Calculated properties

Compound	Symmetry	Case	Method	Result
Fe3Sn	Fm-3m	-	PBEsol	average DOS within approximately ±0.2 eV of the Fermi level 0.853 states/eV per atom; average Fermi velocity 3.320 10⁵ m/s; spin polarization near the Fermi level -34.08 %; Voigt–Reuss–Hill shear modulus 48.69 GPa; Hill Young's modulus EH 133.3 GPa; C11 185.2 GPa
KAlNb2O6	P4/mmm	-	vdW-DF2	average DOS within approximately ±0.2 eV of the Fermi level 0.210 states/eV per atom
TaNbCo4	F-43m	+2% uniaxial strain along [001]	SCAN	average DOS within approximately ±0.2 eV of the Fermi level 0.756 states/eV per atom; spin polarization near the Fermi level 28.07 %; maximum local spin moment 1.375 μB
Nb4VC5	R-3m	-	PBE	average DOS within approximately ±0.2 eV of the Fermi level 0.426 states/eV per atom